DFT results

SevenNet-0 (machine-learned potential) run on Sn4Ni5Co3Mo4 (space group P-43m) finished: lowest optical phonon at the zone centre (negative if imaginary) = -71.94 cm⁻¹
PET-OMAD-S (machine-learned potential) run on Mg2BaPAs (space group P4mm) finished: lowest optical phonon at the zone centre (negative if imaginary) = 70.05 cm⁻¹
DFT (r2SCAN) run on antifluorite rubidium sulphide (space group Fm-3m), -1% biaxial strain in the (001) plane finished: lowest optical phonon at the zone centre (negative if imaginary) = 81.39 cm⁻¹
PET-OMAD-S (machine-learned potential) run on AlGa2ScN4 (space group Pm) finished: lowest optical phonon at the zone centre (negative if imaginary) = 100.2 cm⁻¹
DFT (PBE) run on AZTS (space group I-42m), +1.8% shear strain between [110] and [001] finished: lowest optical phonon at the zone centre (negative if imaginary) = 44.62 cm⁻¹
MACE-MPA-0+D3(BJ) (machine-learned potential) run on 2H-tungsten(IV) selenide, -2.4% uniaxial strain along [0001] finished: lowest optical phonon at the zone centre (negative if imaginary) = 23.21 cm⁻¹
GFN1-xTB (tight binding) run on HfTi3S8 (space group Cm) (remark: doubtful: it relaxed to a cell whose proportions differ from the given one's by over 8%) finished: lowest optical phonon at the zone centre (negative if imaginary) = -74.61 cm⁻¹
PBE+D4 run on Al2PAs (space group R3m) finished: lowest optical phonon at the zone centre (negative if imaginary) = 88.33 cm⁻¹